With r2SCAN+rVV10, we obtain for acetic acid adsorbed on bare 4H-SiC(11-20) (adsorbed without dissociation, 0.93/nm²) (remark: this method missed its lab check; at best metastable, as a reacted form is lower in r2SCAN+rVV10) an adsorption energy, negative when adsorption is favourable of -2.35 eV.
Calculations on a surface Y atom (bonded to 5 O, and to O of the adsorbate; 0.8 Å below the adsorbate-free surface's top heavy atom) beside reacted hexafluoroacetylacetone (enol) (split into C5HF6O2 (on Y) and H (on O)) on clean bixbyite Y₂O₃(111) surface (0.52 nm⁻² coverage) with r2SCAN on r2SCAN+rVV10 geometries (remark: other products may be lower) yield a ground-state Bader charge of Y of 2.22 e and an Y Bader charge (core-hole state, incl. hole charge) of 2.53 e.
With PBEsol ΔSCF on r2SCAN geometries, we obtain for the Sb_Ge-Va_Ge complex in diamond-cubic germanium (at the measured lattice, charge -3, atom: Ge with 3 Ge at 2.45 to 2.46 Å and 1 Sb at 2.66 Å, 2.7 Å from the defect) (remark: such values missed their lab check; one k-point can split like atoms by about 0.3 eV; less sure, as charge may have moved towards the hole) a Ge 2p core-level shift relative to the perfect crystal of -0.56 eV.
With HSE06 on r2SCAN geometries, we obtain for an O atom (of a hydroxyl; neighbours Ga at 1.92 Å (which has 4 O), In at 2.24 Å (5 O); H at 0.996 Å; 1.0 Å from the defect) at interstitial H (charge -1; as a hydroxyl; nearest metals Ga at 2.6 Å, In at 2.7 Å, Ga at 2.8 Å, Ga at 2.9 Å and Ga at 3.2 Å) in a-In-Ga-O (cation ratio In:Ga = 1:5) (remark: such values missed their lab check; a learned potential made the glass; metals trap two of the electrons, and in HSE06 such forms are almost never as stable as charge +1; includes a lasting rearrangement of the glass) a C_Q (e²qQ/h) of ¹⁷O of 6.95 MHz and a ηQ of 0.30.
Calculations on a Ge atom (bonded to 4 O at 1.72 to 1.74 Å; 3.7 Å from the defect's centre; 3.1 Å into the amorphous GeO2 from the interface) at interstitial H (charge -1; 3.9 Å into the amorphous GeO2 from the interface) in a stack of (001)Ge/GeO₂ structure with hybrid DFT (HSE06) (remark: one small model of the interface; a bond of the stack has broken) yield a ground-state Ge partial charge from intrinsic atomic orbitals of 1.66 e.
With LDA on r2SCAN+rVV10 geometries, we obtain for a short-circuited RuAl(110)/Hf₀.₅Zr₀.₅O₂(001)/RuAl(110) capacitor with a ferroelectric Pca2_1 film (8 cation planes thick, ordered alloy, CsCl-type RuAl strained to fit the film, abrupt single-domain model, polarization counted from cubic fluorite, with 1 O removed for each outermost cation at its top interface) (remark: not checked against measurements; a band edge may be pinned at the Fermi level) a ΔΦBn (mean of top and bottom interfaces, up minus down polarization) of -0.62 eV.
With ωB97X-D3(BJ), we obtain for gaseous MnCp(CO)2(PH3) (name: dicarbonyl(cyclopentadienyl)(phosphine)manganese) an angle subtended at Mn by the cyclopentadienyl ring centre and the P atom of 123 °.
With DFT (r2SCAN), we obtain for an O atom (bonded to 2 In and 2 Ga; 3.32 Å from the defect) at interstitial H (charge +1; as a hydroxyl; nearest metals Ga at 2.6 Å, In at 2.7 Å, In at 2.7 Å, Zn at 3.2 Å and Ga at 3.2 Å) in amorphous oxide with a metal composition of In:Ga:Zn = 2:3:1 (remark: such values missed their lab check; a learned potential made the glass; includes a lasting rearrangement of the glass) a C_Q (e²qQ/h) of ¹⁷O of 2.99 MHz and a ηQ of 0.88.
Calculations on Zn segregant at the Ta-terminated Mo(110)/WC-type TaN(0001) coincidence interface (solute occupying the most open Mo site, one per 1.05 nm², surface cells matched 15:14, rotated by 0.4°, TaN strained 1.4% and -0.7%) with DFT (r2SCAN) (remark: not checked against measurements; an idealized interface, with no sites tried inside the TaN) yield an energy change on moving the solute from a substitutional site in bulk Mo to the segregation site of -0.01 eV.
With HISS, we obtain for In on Si's site near the interface of amorphous SiO₂ on amorphous InGaZnO₄ (model 2) (within a-SiO₂, 0.3 Å beyond interface 1, first shell of 4 O) (remark: one site in one model; the same calculation in HSE06 missed its lab check) a thermodynamic charge-state transition energy (0/-1) measured from the valence band top of amorphous InGaZnO₄ of 1.22 eV.
Calculations on zinc blende ZnO with Hf on 2.08% of the cation sites and compensating vacancies on 2.08% of the cation sites (stress-free, one quasi-random Zn46HfO48 cell) with r2SCAN+rVV10 yield a V per cation of 23.53 Å^3.
Calculations on Be_Ta in ferroelectric lithium tantalate (R3c, rhombohedral) with DD-RSH-CAM (remark: a charge may not be stable) yield a (1+/2+) level relative to the valence band maximum of 2.72 eV, a (1+/2+) level's depth below the conduction band minimum of 3.82 eV, a (0/1+) level relative to the valence band maximum of 2.74 eV and a (0/1+) level's depth below the conduction band minimum of 3.80 eV.
Calculations on zirconium nitride (Fm-3m, cubic) (fully relaxed (110)[1-10] shear deformation) with DFT (r2SCAN) (remark: not checked against measurements; approximate; only a few wavevectors were tested) yield an ideal strength (true stress, limited by phonon instability) of 22.5 GPa and an engineering shear strain at the onset of instability of 12.0 %.
With HSEsol, we obtain for In on Hf's site next to interstitial H in monoclinic HfO2 (P21/c) (in its lowest form at each charge) (remark: the pair may not be bound; not checked against measurements) a (2-/0) level relative to the valence band maximum of 4.40 eV, a ∂(ε(0/-2) − E_VBM)/∂P of 23 meV/GPa and a pressure coefficient of the (0/-2) transition level relative to the conduction band, as depth below the CBM of -12 meV/GPa.
With RPBE at r2SCAN's lattice, we obtain for Si on La's site in hexagonal La2O3 (P-3m1) (charge +1, nearly C3v symmetry, local vibrational mode: the highest of 3, 2-fold degenerate) (remark: its lab check passed, but had no case like this) a harmonic vibrational wavenumber of 840 cm⁻¹.
Calculations on one impact of a neutral 15 eV Ar atom on free monolayer of h-BN (incident along the normal, aimed at a point 0.1 Å from the middle of the widest gap between the top atoms, on a line that passes 1.35 Å from N at the top and 1.38 Å from B at the top, slab at 0 K, at the moment of the greatest force on the projectile) with RPBE on r2SCAN geometries (remark: not checked against measurements; one trajectory, not a mean) yield a potential energy referenced to the undisturbed surface and a distant projectile of 9.22 eV.